Formula & Space group & System & observed & Method & Remark & Result \\
\hline
CdSb & Pbca & (010) surface, 8.2 Å film & - & DFT-LDA & - & mean distance to the nearest neighbour 2.758 Å; distance between the film's outermost nuclei 5.925 Å; shortest distance between two atoms 2.737 Å \\
Sn₄S₇Se & R3m & - & - & r2SCAN+rVV10 & - & calculated widest gap near the Fermi level 1.206 eV; calculated gap between filled and empty levels 1.206 eV \\
indium metal (In) & - & (0001) slab, roughly 14 Å in thickness, outermost In sites occupied by Bi & - & DFT (PBEsol) & - & density of states within about 0.2 eV of the Fermi level 0.611 states/eV per atom \\
HfTi₂CN₂ & P3̄m1 & Mo_{Ti}, 1 out of 8 & - & DFT (PBEsol) & - & density of states within about 0.4 eV of the Fermi level 0.308 states/eV per atom \\
TaGeC₂(101̄0) surface & P6₃mc & t_film = 5.6 Å & - & DFT-LDA & - & work function 5.19 eV \\
calcite-type InBO3 & R-3c & neutral In vacancy, 40-atom cell & undoped InBO3 (calcite type, R-3c): band gap = 5.3 eV (powder) & DFT (PBE) & - & calculated widest gap near the Fermi level 2.677 eV; calculated gap between filled and empty levels 0.000 eV \\
hexagonal niobium disilicide(0001) surface & - & t_film = 4.4 Å & NbSi2 (P6222): work function = 4.34 eV & DFT (PBE) & - & work function 4.50 eV \\
MoW₃Si₈ & Cmmm & Ta_{W} (site 1 of 2), 1 out of 9 & - & DFT-LDA & - & density of states within about 0.4 eV of the Fermi level 0.185 states/eV per atom \\
Al₂NiRu(110) surface & P4/mmm & t_film = 6.3 Å & - & DFT (PBE) & doubtful: it includes the strain energy of another functional's geometry & surface energy 1.91 J/m2 \\
Sn2SiGeO8 & Immm & - & - & DFT-LDA & - & hole mass (harmonic mean over directions) 1.423 m_e; shear modulus (Hill average) 124.4 GPa; Young's modulus (Hill average) 316.6 GPa; highest zone-centre vibration of the computed cell 819.6 cm⁻¹; energy of mixing from SnSiO4 and SnGeO4 in the Cmmm structure 2.617 meV/atom \\
InAl2N2As & P3m1 & - & - & DFT (PBE) & doubtful: it includes the strain energy of another functional's geometry & energy of formation -0.30 eV/atom \\
hafnium titanate (HfTiO₄) & Pc & (010) surface plane, t_film = 9.9 Å & - & MACE-MPA-0 (machine-learned potential) & - & surface energy 1.24 J/m2 \\
Al₂Cd₂InScO₈ & Pm & - & - & MACE-MPA-0 (machine-learned potential) & - & energy of formation -2.37 eV/atom \\
Ag₄SeTe(010) surface & Pc & t_film = 8.7 Å & - & SCAN & - & ionization energy 5.00 eV \\
RbKH₂ & P4/mmm & O_{H}, dopant: O, 12.5% & - & DFT (PBEsol) & - & lattice constant a 3.402 Å; lattice constant c 6.802 Å; mean distance from the doped site to its 14 nearest neighbours 3.103 Å; change in volume per atom -2.757 % \\
low quartz (silicon(IV) oxide) & - & (0001) surface plane, t_film = 7.3 Å & SiO2 (phase not stated): electron affinity = 0.9 eV & DFT (PBE) & - & electron affinity 4.84 eV \\
TaWSi4 & C2/m & neutral Si-on-W antisite, 36-atom cell, from the pure elements & - & r2SCAN+SOC & doubtful: it includes the strain energy of another functional's geometry & defect formation energy 4.18 eV \\
SnGeSi5C5 & Cm & - & - & GFN1-xTB (tight binding) & - & density of states within about 0.4 eV of the Fermi level 0.203 states/eV per atom \\
C14 Co₂Ta(101̄0) surface & - & t_film = 8.3 Å & - & r2SCAN+rVV10 & - & density of states within about 0.2 eV of the Fermi level 1.223 states/eV per atom; spin polarisation near the Fermi level -33.01 %; largest spin moment on one atom 1.750 μB \\
CuSrBaO₂Br(112̄0) surface & R3m & t_film = 8.2 Å & - & revTPSS & doubtful: it includes the strain energy of another functional's geometry & surface energy 0.52 J/m2 \\
manganese thiochromite (MnCr₂S₄) & Fd3̄m & neutral Sᵢ, simulation box of 28 atoms & - & DFT (PBEsol) & - & largest shift of a host atom 1.184 Å \\
GaAl₃As₄ & P4̄3m & - & - & DFT (r2SCAN) & doubtful: it includes the strain energy of another functional's geometry & energy of formation -0.59 eV/atom \\
monoclinic indium(II) selenide & - & free-standing 2D crystal, 2L & - & SevenNet-0+D3(BJ) (machine-learned potential) & - & cleavage energy 0.45 J/m2 \\
Bi₃SbTe₆ & Cm & free-standing 2D crystal, layer number N = 1 & - & PBE+D3 & - & ionization energy 5.19 eV \\